Simulation summary

Calculations on W4Mo3 (No. 166) (-2.4% biaxial strain in the (0001) plane) with EAM (force field) yield a strain energy of 29.40 meV atom⁻¹ and an average in-plane stress (tensile positive) of -12.50 GPa.
With PET-OMAD-S (machine-learned potential), we obtain for NaLiZnTe2 (No. 156) (+3% biaxial strain in the (0001) plane) a strain energy of 8.082 meV atom⁻¹ and an average in-plane stress (tensile positive) of 1.703 GPa.
With r2SCAN, we obtain for rock-salt KBr (No. 225) (-1.5% uniaxial strain along [111]) a strain energy of 0.393 meV atom⁻¹ and an axial stress under uniaxial loading (tensile positive) of -0.211 GPa.
Calculations on C2N4O4Te3 (No. 15) (+2.4% uniaxial strain along [010]) with rVV10 yield a strain energy of 1.715 meV atom⁻¹ and an axial stress under uniaxial loading (tensile positive) of 1.250 GPa.
Calculations on W3MoO12 (No. 47) (+1.6% biaxial strain in the (010) plane, other dimensions held) with vdW-DF yield a strain energy of 11.40 meV atom⁻¹ and an average in-plane stress (tensile positive) of 7.724 GPa.
With PET-MAD-S 1.6 (machine-learned potential), we obtain for Al7PAs6 (No. 160) (+2% biaxial strain in the (0001) plane) a strain energy of 8.897 meV atom⁻¹ and an average in-plane stress (tensile positive) of 3.023 GPa.
With PET-OMat-S (machine-learned potential), we obtain for AuAgS4 (No. 13) (+1% biaxial strain in the (001) plane) a strain energy of 0.702 meV atom⁻¹ and an average in-plane stress (tensile positive) of 0.519 GPa.
Calculations on antiperovskite Ti3InN (+2.4% biaxial strain in the (111) plane, other dimensions held) with PET-OMat-S+D3(BJ) (machine-learned potential) yield a strain energy of 16.22 meV atom⁻¹ and an average in-plane stress (tensile positive) of 7.149 GPa.
With MACE-MPA-0 (machine-learned potential), we obtain for BiNbO4 (Cmc21) (-1.5% biaxial strain in the (001) plane) a strain energy of 4.279 meV atom⁻¹ and an average in-plane stress (tensile positive) of -3.136 GPa.
With PET-OMat-S (machine-learned potential), we obtain for Sr2PtAl (No. 160) (+2.4% biaxial strain in the (0001) plane) a strain energy of 12.02 meV atom⁻¹ and an average in-plane stress (tensile positive) of 1.763 GPa.
With r2SCAN, we obtain for Hf4Fe4Cu2Rh2AlIn3 (No. 42) (-0.5% biaxial strain in the (001) plane) (remark: doubtful) a strain energy of 0.499 meV atom⁻¹ and an average in-plane stress (tensile positive) of -1.032 GPa.
With PET-OMat-S (machine-learned potential), we obtain for V3Pd2Pt (No. 123) (+0.8% uniaxial strain along [110]) a strain energy of 0.420 meV atom⁻¹ and an axial stress under uniaxial loading (tensile positive) of 1.185 GPa.